crystal	space group	theory	result
samarium(III) selenite (Sm<sub>2</sub>(SeO<sub>3</sub>)<sub>3</sub>)	P-1, #2	r²SCAN	density of states effective mass for electrons 3.9 m_e; electron effective density of states (Nc) at 300 K 1.9e+20 per cm³; splitting between the lowest and second-lowest conduction bands 0.22 eV; hole effective mass 7.4 m_e; density of states effective mass of holes 8.2 m_e; N<sub>v</sub> at 300 K 5.9e+20 per cm³
BiNb<sub>3</sub>P<sub>6</sub>O<sub>24</sub>	R3, #146	r²SCAN	density of states effective mass for electrons 8.9 m_e; electron effective density of states (Nc) at 300 K 6.7e+20 per cm³; splitting between the lowest and second-lowest conduction bands 0.00 eV; hole effective mass 20 m_e; density of states effective mass of holes 14 m_e; N<sub>v</sub> at 300 K 1.3e+21 per cm³
RbICl<sub>4</sub>	I4/mcm, #140	r2SCAN+rVV10	density of states effective mass for electrons 2.5 m_e; electron effective density of states (Nc) at 300 K 1e+20 per cm³; splitting between the lowest and second-lowest conduction bands 0.04 eV; hole effective mass 26 m_e; density of states effective mass of holes 21 m_e; N<sub>v</sub> at 300 K 2.4e+21 per cm³
KHoMo2O8	Pbcn	r²SCAN	density of states effective mass for electrons 4.0 m_e; electron effective density of states (Nc) at 300 K 2e+20 per cm³; splitting between the lowest and second-lowest conduction bands 0.00 eV; hole effective mass 3.7 m_e; density of states effective mass of holes 6.8 m_e; N<sub>v</sub> at 300 K 4.4e+20 per cm³
PuAcN<sub>2</sub>I	P2<sub>1</sub>/m, #11	r2SCAN+rVV10	density of states effective mass for electrons 20 m_e; electron effective density of states (Nc) at 300 K 2.2e+21 per cm³; splitting between the lowest CB and the next like-spin CB 0.00 eV; hole effective mass 9.1 m_e; density of states effective mass of holes 7.0 m_e; N<sub>v</sub> at 300 K 4.6e+20 per cm³
Zn2In2O5	P63/mmc	r²SCAN	density of states effective mass for electrons 0.19 m_e; electron effective density of states (Nc) at 300 K 2.2e+18 per cm³; splitting between the lowest and second-lowest conduction bands 0.55 eV; hole effective mass 3.0 m_e; density of states effective mass of holes 5.3 m_e; N<sub>v</sub> at 300 K 3.1e+20 per cm³
KGdCl4	P-1	r2SCAN+rVV10	density of states effective mass for electrons 40 m_e; electron effective density of states (Nc) at 300 K 6.3e+21 per cm³; splitting between the lowest CB and the next like-spin CB 0.02 eV; hole effective mass 4.3 m_e; density of states effective mass of holes 5.6 m_e; N<sub>v</sub> at 300 K 3.3e+20 per cm³
TcK<sub>3</sub>Rb<sub>2</sub>O<sub>6</sub>	C2/m, #12	r²SCAN	density of states effective mass for electrons 2.6 m_e; electron effective density of states (Nc) at 300 K 1e+20 per cm³; splitting between the lowest and second-lowest conduction bands 0.11 eV; hole effective mass 11 m_e; density of states effective mass of holes 20 m_e; N<sub>v</sub> at 300 K 2.3e+21 per cm³
CaUMo4O16	P2/c	r²SCAN	density of states effective mass for electrons 43 m_e; electron effective density of states (Nc) at 300 K 7.1e+21 per cm³; splitting between the lowest and second-lowest conduction bands 0.00 eV; hole effective mass 2.4 m_e; density of states effective mass of holes 3.8 m_e; N<sub>v</sub> at 300 K 1.8e+20 per cm³
neptunium(V) oxide (Np<sub>2</sub>O<sub>5</sub>)	C2/c, #15	r²SCAN	density of states effective mass for electrons 7.2 m_e; electron effective density of states (Nc) at 300 K 4.8e+20 per cm³; splitting between the lowest CB and the next like-spin CB 0.00 eV; hole effective mass 8.7 m_e; density of states effective mass of holes 6.2 m_e; N<sub>v</sub> at 300 K 3.8e+20 per cm³
lithium cesium chromate (CsLiCrO<sub>4</sub>)	P2<sub>1</sub>/c, #14	r²SCAN	density of states effective mass for electrons 15 m_e; electron effective density of states (Nc) at 300 K 1.4e+21 per cm³; splitting between the lowest and second-lowest conduction bands 0.00 eV; hole effective mass 13 m_e; density of states effective mass of holes 11 m_e; N<sub>v</sub> at 300 K 9.3e+20 per cm³
Pu<sub>2</sub>BaNa<sub>2</sub>O<sub>7</sub>	I4/mmm, #139	r²SCAN	density of states effective mass for electrons 26 m_e; electron effective density of states (Nc) at 300 K 3.4e+21 per cm³; splitting between the lowest CB and the next like-spin CB 0.00 eV; hole effective mass 3.8 m_e; density of states effective mass of holes 4.5 m_e; N<sub>v</sub> at 300 K 2.4e+20 per cm³
TlCo3O6	C2/m	r2SCAN+U	density of states effective mass for electrons 1.9 m_e; electron effective density of states (Nc) at 300 K 6.7e+19 per cm³; splitting between the lowest and second-lowest conduction bands 1.46 eV; hole effective mass 3.1 m_e; density of states effective mass of holes 9.4 m_e; N<sub>v</sub> at 300 K 7.2e+20 per cm³
AlNaFr<sub>2</sub>P<sub>2</sub>	Ibam, #72	r2SCAN+rVV10	density of states effective mass for electrons 0.19 m_e; electron effective density of states (Nc) at 300 K 2e+18 per cm³; splitting between the lowest and second-lowest conduction bands 0.11 eV; hole effective mass 2.2 m_e; density of states effective mass of holes 3.5 m_e; N<sub>v</sub> at 300 K 1.6e+20 per cm³
Tc<sub>2</sub>NaK<sub>3</sub>O<sub>8</sub>	C2/m, #12	r²SCAN	density of states effective mass for electrons 6.1 m_e; electron effective density of states (Nc) at 300 K 3.8e+20 per cm³; splitting between the lowest CB and the next like-spin CB 0.03 eV; hole effective mass 5.4 m_e; density of states effective mass of holes 4.4 m_e; N<sub>v</sub> at 300 K 2.3e+20 per cm³
Tl2PaTaO8	Cmmm	r²SCAN	density of states effective mass for electrons 0.41 m_e; electron effective density of states (Nc) at 300 K 6.6e+18 per cm³; splitting between the lowest and second-lowest conduction bands 1.23 eV; hole effective mass 0.94 m_e; density of states effective mass of holes 3.0 m_e; N<sub>v</sub> at 300 K 1.3e+20 per cm³
Hg-1201 (Ba<sub>2</sub>CuHgO<sub>4</sub>)	P4/mmm, #123	r²SCAN	density of states effective mass for electrons 2.0 m_e; electron effective density of states (Nc) at 300 K 7e+19 per cm³; splitting between the lowest CB and the next like-spin CB 0.22 eV; hole effective mass 0.50 m_e; density of states effective mass of holes 2.1 m_e; N<sub>v</sub> at 300 K 7.6e+19 per cm³
C28H38Cl2Cu2N2P2PtS2	P-1	r2SCAN+rVV10	density of states effective mass for electrons 3.9 m_e; electron effective density of states (Nc) at 300 K 1.9e+20 per cm³; splitting between the lowest and second-lowest conduction bands 0.42 eV; hole effective mass 2.8 m_e; density of states effective mass of holes 4.1 m_e; N<sub>v</sub> at 300 K 2.1e+20 per cm³
cubic Ba2LuFeO6	Fm-3m, #225	r2SCAN+U	density of states effective mass for electrons 4.3 m_e; electron effective density of states (Nc) at 300 K 2.2e+20 per cm³; splitting between the lowest CB and the next like-spin CB 0.05 eV; hole effective mass 2.9 m_e; density of states effective mass of holes 7.8 m_e; N<sub>v</sub> at 300 K 5.5e+20 per cm³
bismuth scandium oxide (BiScO<sub>3</sub>)	P2<sub>1</sub>/c, #14	r²SCAN	density of states effective mass for electrons 1.0 m_e; electron effective density of states (Nc) at 300 K 2.6e+19 per cm³; splitting between the lowest and second-lowest conduction bands 0.05 eV; hole effective mass 4.7 m_e; density of states effective mass of holes 9.6 m_e; N<sub>v</sub> at 300 K 7.5e+20 per cm³
CuSnP<sub>2</sub>O<sub>8</sub>	P2<sub>1</sub>/m, #11	r²SCAN	density of states effective mass for electrons 18 m_e; electron effective density of states (Nc) at 300 K 1.9e+21 per cm³; splitting between the lowest CB and the next like-spin CB 0.12 eV; hole effective mass 20 m_e; density of states effective mass of holes 13 m_e; N<sub>v</sub> at 300 K 1.2e+21 per cm³
VEuCsS<sub>4</sub>	P2<sub>1</sub>/m, #11	r2SCAN+rVV10	density of states effective mass for electrons 2.3 m_e; electron effective density of states (Nc) at 300 K 8.5e+19 per cm³; splitting between the lowest CB and the next like-spin CB 0.18 eV; energy distance to the bottom of the conduction band of opposite spin 0.29 eV; hole effective mass 42 m_e; density of states effective mass of holes 15 m_e
ZrSnP<sub>2</sub>O<sub>8</sub>	C2/m, #12	r²SCAN	density of states effective mass for electrons 3.5 m_e; electron effective density of states (Nc) at 300 K 1.7e+20 per cm³; splitting between the lowest and second-lowest conduction bands 0.30 eV; hole effective mass 1.7 m_e; density of states effective mass of holes 2.7 m_e; N<sub>v</sub> at 300 K 1.1e+20 per cm³
Mn<sub>2</sub>Na<sub>2</sub>OSe<sub>2</sub>	I4/mmm, #139	r²SCAN	density of states effective mass for electrons 2.1 m_e; electron effective density of states (Nc) at 300 K 7.4e+19 per cm³; splitting between the lowest CB and the next like-spin CB 0.28 eV; hole effective mass 1.1 m_e; density of states effective mass of holes 4.1 m_e; N<sub>v</sub> at 300 K 2.1e+20 per cm³